Simulation summary

| crystal | symmetry | experiment | method | intrinsic resistivity at 300 K [μΩ-cm] |
|---|---|---|---|---|
| orthorhombic titanium monosilicide | Cmcm | TiSi (Pnma): resistivity = 63 μΩ cm (298 K) | r²SCAN | 16.5 |
| cubic YScAgIn | F-43m | - | GGA-PBEsol | 71.0 |
| tetragonal Mo6IrCu | P4/mmm | - | r²SCAN | 18.8 |
| tetragonal La2PSe | P4/mmm | - | GGA-PBEsol | 18.0 |